MgCu₂SiSe₃Te(010) in Cm, 8.2 Å film | LDA (remark: doubtful: it includes the strain energy of another functional's geometry) | specific surface energy 0.73 J m⁻²
Cs2TaI6 in Fm-3m, (111) surface, 6.6 Å film | PET-OMat-S (machine-learned potential) | specific surface energy 0.03 J m⁻²
AgCu in P21/m, (001) surface, 12.0 Å film | r²SCAN | specific surface energy 1.19 J m⁻²
MnNi₃(100) in I4/mmm, 3.5 Å film | PET-OMat-S (machine-learned potential) (remark: not the ground state) | specific surface energy 2.18 J m⁻²
CrAu₈(110) in I4/mmm, 12.2 Å film | r2SCAN+rVV10 (remark: doubtful: it includes the strain energy of another functional's geometry) | specific surface energy 1.32 J m⁻²
CaCu₄Zn₄(100) in I4/m, 8.2 Å film | PET-MAD-S 1.6 (machine-learned potential) (remark: doubtful: the cells may differ in a second way, such as a distortion that only some of them made, so their differences needn't come from the stated change) | specific surface energy 0.85 J m⁻²
Nb2Rh in I4/mcm, (101) surface, 6.0 Å film | HISS (remark: doubtful: it includes the strain energy of another functional's geometry) | specific surface energy 2.64 J m⁻²
IrB(100) in P4/nmm, 12.8 Å film | HISS (remark: doubtful: it includes the strain energy of another functional's geometry) | specific surface energy 2.72 J m⁻²
Sr2CN2F2 in P-3m1, (11-20) surface, 4.0 Å film | GGA-PBEsol | specific surface energy 0.49 J m⁻²
ordered Mg₀.₅Cd₀.₅S(112̄0) in R3m, 10.2 Å film | r2SCAN+D3(BJ)-ATM | specific surface energy 0.66 J m⁻²
Sr₂Sn(001) in Pnma, 20.0 Å film | r2SCAN+D3(BJ) | specific surface energy 0.68 J m⁻²
TaSi₂C₃(112̄0) in P3m1, 7.0 Å film | PET-OMat-S (machine-learned potential) | specific surface energy 1.23 J m⁻²
BaRuP(100) in P4/nmm, 4.0 Å film | HSE (remark: doubtful: it includes the strain energy of another functional's geometry) | specific surface energy 1.07 J m⁻²
Sr₂P(101̄1) in R3̄m, 11.2 Å film | r²SCAN | specific surface energy 0.50 J m⁻²
Y₃NbRu₄(110) in P4/mmm, 9.3 Å film | HISS (remark: doubtful: it includes the strain energy of another functional's geometry) | specific surface energy 1.96 J m⁻²
IrCo₆Ni₅(001) in Immm, 10.4 Å film | PET-OMat-S (machine-learned potential) | specific surface energy 2.47 J m⁻²
Ti₃WRu₂(110) in P4/mmm, 6.5 Å film | HSE (remark: doubtful: it includes the strain energy of another functional's geometry) | specific surface energy 3.05 J m⁻²
FeNi₂(001) in I4₁/amd, 10.5 Å film | r²SCAN | specific surface energy 2.46 J m⁻²
Zr₂TiVN₄(112̄0) in R3m, 4.6 Å film | HSE03 (remark: doubtful: it includes the strain energy of another functional's geometry) | specific surface energy 2.61 J m⁻²
FeAuZn in P4/nmm, (101) surface, 11.3 Å film | SevenNet-l3i5 (machine-learned potential) | specific surface energy 1.17 J m⁻²
FeIr₄Rh₃(010) in C2/m, 5.4 Å film | r²SCAN | specific surface energy 2.92 J m⁻²
KLaSSe(112̄0) in R3m, 10.8 Å film | r2SCAN+SOC (remark: doubtful: it includes the strain energy of another functional's geometry) | specific surface energy 0.69 J m⁻²
BaPb₃(0001) in R3̄m, 5.7 Å film | GGA-PBEsol | specific surface energy 0.39 J m⁻²
BaZrIr(100) in P4/nmm, 11.7 Å film | r²SCAN | specific surface energy 1.06 J m⁻²